{"compound": "Ru4NiRh3P4", "space_group": "P-43m", "method": "HSEsol", "longitudinal wave velocity of the polycrystalline aggregate [km/s]": 6.290, "transverse acoustic velocity vT in polycrystalline form [km/s]": 2.695, "Debye temperature ΘD from the average sound velocity [K]": 383.8}